Computed values

When a P–Cl defect pair (P$_{\mathrm{Te}}$–Cl$_{\mathrm{Te}}$) in cadmium telluride (CdTe) (charge 0, atom: Cl with 3 Cd at 2.77 to 2.81 Å, part of the defect) is calculated with r²SCAN ΔSCF (remark: such values missed their lab check, which had only other elements), the Cl 2p binding energy minus that of chlorine substituting for tellurium in charge state +1 is -0.26 eV, the initial-state component of the Cl 2p XPS chemical shift, referenced to chlorine substituting for tellurium in the +1 charge state is -0.35 eV and the final-state relaxation contribution to the Cl 2p BE shift (reference: Cl on the Te sublattice at charge +1) is 0.09 eV.